Simulation summary

Q: What does r2SCAN+rVV10 give for TlErTe2 in R-3m?
A: The conduction-band effective mass is 0.53 m0.